We ran the mean of r2SCAN and BEEF-vdW on O/Os(0001) (100 L O2 at 300 K) and found that its differential E_ads(O) at final coverage is -1.77 eV and its average adsorption energy per O atom is -2.19 eV.